DFT results

Crystal, System, Functional, Mean length of the Pb atom's bonds to the host (in the sixth atomic layer) [Å], Mean length of the Pb atom's bonds to the host (in the ninth atomic layer) [Å]
H:Si(001)-2×1, "neutral Pb atom on Si's site, 2.36 nm² cell", r2SCAN+rVV10, 2.57, 2.57